Computed values

LiTiON (P-3m1), (0001) surface
functional: r2SCAN+rVV10
ionisation potential from a semi-local functional: 4.96 eV
electron affinity E$_{ea}$ calculated with a semilocal XC functional: 3.64 eV

orthorhombic Ba2 P2 Zn1(100) surface (Ibam)
functional: r2SCAN+rVV10
ionisation potential from a semi-local functional: 2.69 eV
electron affinity E$_{ea}$ calculated with a semilocal XC functional: 1.84 eV

tetragonal IF$_{5}$ (iodine pentafluoride) (I4), (100) surface, against: CdTe
functional: r2SCAN+rVV10
ionisation potential from a semi-local functional: 10.17 eV
electron affinity E$_{ea}$ calculated with a semilocal XC functional: 4.72 eV

triclinic Cl2 Nb1 Se2(001) surface (P$\bar{1}$)
functional: r2SCAN+rVV10
ionisation potential from a semi-local functional: 5.38 eV
electron affinity E$_{ea}$ calculated with a semilocal XC functional: 4.20 eV

monoclinic BiO$_{2}$ (bismuth dioxide) (C2/c), (100) surface
functional: r2SCAN+rVV10
ionisation potential from a semi-local functional: 5.68 eV
electron affinity E$_{ea}$ calculated with a semilocal XC functional: 4.05 eV

rhombohedral Ag1 Au1 O4 Sc2(10$\bar{1}$4) surface (R$\bar{3}$m)
functional: r²SCAN
ionisation potential from a semi-local functional: 4.81 eV
electron affinity E$_{ea}$ calculated with a semilocal XC functional: 2.96 eV

hexagonal Bi1 K2 Li1(0001) surface (P6$_{3}$/mmc)
functional: r2SCAN+rVV10
ionisation potential from a semi-local functional: 1.91 eV
electron affinity E$_{ea}$ calculated with a semilocal XC functional: 1.25 eV

tetragonal Cu1 I2 Tl1(116) surface (I$\bar{4}$m2)
functional: r2SCAN+rVV10
ionisation potential from a semi-local functional: 5.16 eV
electron affinity E$_{ea}$ calculated with a semilocal XC functional: 3.61 eV